Calculated properties

Crystal; Case; Method; Remark; Fermi contact term for ⁶⁹Ga [MHz]; Anisotropic part (A∥ − a_iso)/2 of the ⁶⁹Ga hyperfine interaction [MHz]
gallium nitride (GaN); Fe(Ga)–O(N) pair, charge 0, spin 2, about Cs symmetry, nucleus: Ga with 4 N at 1.91 to 1.97 Å, 3.18 Å from the atom with the most spin, mean of 2 alike; DD-PBE0 on HSE06 geometries; the isotropic part lacks core polarization; 5.67; 0.65